{"formula": "Pd2Ti (112)", "sg": "I4/mmm", "xc": "r2SCAN meta-GGA", "surface formation energy [J/m²]": 1.78}
{"formula": "Fe3Mn2 (010)", "sg": "C2/c", "xc": "r2SCAN meta-GGA", "surface formation energy [J/m²]": 2.04}
{"formula": "AuSb15Si16Te48 (001)", "sg": "P1", "xc": "r2SCAN+rVV10", "surface formation energy [J/m²]": 0.14}
{"formula": "Li2Nb4O11 (31-3)", "sg": "C2/c", "xc": "r2SCAN meta-GGA", "surface formation energy [J/m²]": 0.91}
{"formula": "IrSi3Th (112)", "sg": "I4mm", "xc": "r2SCAN meta-GGA", "surface formation energy [J/m²]": 1.40}
{"formula": "Cd2MgTe3 (001)", "sg": "I-4m2", "xc": "r2SCAN+rVV10", "surface formation energy [J/m²]": 0.46}
{"formula": "AlCNb2 MAX phase (0001)", "xc": "r2SCAN meta-GGA", "surface formation energy [J/m²]": 2.47}
{"formula": "α-N4Si3 (21-30)", "sg": "P31c", "xc": "r2SCAN meta-GGA", "remark": "may be polar", "surface formation energy [J/m²]": 2.97, "expt.": "N4Si3 (phase not stated): mean surface energy 1.8 J/m² (clean powder surface)"}
{"formula": "ScTi (10-11)", "sg": "P-6m2", "xc": "r2SCAN+rVV10", "surface formation energy [J/m²]": 1.55}
{"formula": "Al2SbAs", "sg": "P-4m2", "case": "(110) surface", "xc": "r2SCAN meta-GGA", "surface formation energy [J/m²]": 0.92}
{"formula": "Nb5C2", "sg": "C2/c", "case": "(31-1) surface", "xc": "DFT-LDA", "surface formation energy [J/m²]": 3.00}
{"formula": "AsIn2Se (110)", "sg": "P4/mmm", "xc": "DFT (PBEsol)", "surface formation energy [J/m²]": 0.36}
{"formula": "RuTe2", "sg": "Pa-3", "case": "(100) surface", "xc": "r2SCAN+rVV10", "surface formation energy [J/m²]": 1.14}
{"formula": "Cu3Sb4Y3 (310)", "sg": "I-43d", "xc": "r2SCAN+rVV10", "remark": "may be polar", "surface formation energy [J/m²]": 1.27}
{"formula": "B2Co3Y (10-11)", "sg": "P6/mmm", "case": "spin-unpolarized", "xc": "RPBE", "surface formation energy [J/m²]": 1.91}
{"formula": "C3GaNd3 (10-12)", "sg": "P63/m", "xc": "r2SCAN+D4", "surface formation energy [J/m²]": 1.19}
{"formula": "Ga4LiNa3Se6 (021)", "sg": "C2/m", "xc": "r2SCAN+rVV10", "surface formation energy [J/m²]": 0.49}
{"formula": "La12Y11InO24(O2)12", "sg": "Cm", "case": "(100) surface", "xc": "r2SCAN meta-GGA", "surface formation energy [J/m²]": 0.93}
{"formula": "olivine-type Mn2S4Si (100)", "xc": "r2SCAN meta-GGA", "surface formation energy [J/m²]": 0.33}
{"formula": "AgAs32Be16Sn15 (111)", "sg": "P-4", "xc": "r2SCAN meta-GGA", "surface formation energy [J/m²]": 0.77}
{"formula": "Al12Mg16Y (100)", "sg": "I-43m", "xc": "r2SCAN meta-GGA", "surface formation energy [J/m²]": 0.78}
{"formula": "Cu2GaLa2 (112)", "sg": "Immm", "xc": "r2SCAN meta-GGA", "surface formation energy [J/m²]": 0.93}
{"formula": "Cu2GaHf (11-23)", "sg": "P63/mmc", "xc": "r2SCAN meta-GGA", "surface formation energy [J/m²]": 2.01}
{"formula": "BeGaTa (001)", "sg": "C2/m", "xc": "r2SCAN meta-GGA", "surface formation energy [J/m²]": 2.23}
{"formula": "spinel MgS4Sc2 (310)", "xc": "r2SCAN meta-GGA", "surface formation energy [J/m²]": 0.78}
{"formula": "Ir2O6Sr (0001)", "sg": "P-31m", "xc": "r2SCAN meta-GGA", "surface formation energy [J/m²]": 0.88}
{"formula": "Co4FeTh (30-31)", "sg": "P-6m2", "xc": "r2SCAN meta-GGA", "surface formation energy [J/m²]": 1.97}
{"formula": "BiNbO6Ti (210)", "sg": "Pna21", "xc": "r2SCAN meta-GGA", "surface formation energy [J/m²]": 0.75}
{"formula": "O4Ti2V (211)", "sg": "Fdd2", "xc": "r2SCAN+U", "remark": "may be polar", "surface formation energy [J/m²]": 1.61}
{"formula": "Fe9Ga7O24", "sg": "P1", "case": "(011) surface", "xc": "r2SCAN+U", "surface formation energy [J/m²]": 1.16}
{"formula": "Br8Na2Pb3 (31-1)", "sg": "C2/m", "xc": "r2SCAN+rVV10", "surface formation energy [J/m²]": 0.19}
{"formula": "B2 CaHg (110)", "xc": "r2SCAN+rVV10", "surface formation energy [J/m²]": 0.84}